Computed values

Compound, Symmetry, System, Method, Remark, Result
Co-Ni-Al compound CoNiAl2, P4/mmm, shear strain of +4.5% between the [100] and [001] directions, PBEsol, -, electronic density of states near the Fermi level (within about 0.2 eV) 0.534 states/eV per atom; average electron speed at the Fermi level 4.202 10⁵ m/s; electron spin polarization in an energy window around EF 13.97 %; maximum spin magnetic moment on a single atom 0.464 μB
Y4Pd4InBi, P4/m, -, WC, doubtful: it includes the strain energy of another functional's geometry, formation energy per atom -0.90 eV/atom
NaCuHfSe3, Pnma, +3.6% uniaxial strain along [001], PBEsol, -, E_strain 7.231 meV/atom; applied uniaxial stress (σ > 0 for tension) 2.994 GPa
Al3In2As4Sb, R3m, -0.8% strain applied along the [11-20] axis, MACE-MPA-0 (machine-learned potential), -, E_strain 0.358 meV/atom; applied uniaxial stress (σ > 0 for tension) -0.536 GPa
ZnTeO4, F-43m, -, PET-OMAD-S (machine-learned potential), without LO-TO splitting, top zone-centre optical mode 856 cm-1
Rh-Pb compound RhPb2, I4/mcm, -, optB86b-vdW, -, electronic density of states near the Fermi level (within about 0.2 eV) 0.546 states/eV per atom
Ba2HfPbO6, P4/mmm, -, MACE-MPA-0 (machine-learned potential), -, Hill-averaged shear modulus GH 73.11 GPa; Hill-averaged Young's modulus 185.1 GPa; c11 228.7 GPa; c12 89.56 GPa; c13 75.45 GPa; c33 249.3 GPa
zinc tin oxide (ZnSnO2), Imma, -, PBE+D3(BJ), -, atomic volume 16.8 Å^3/atom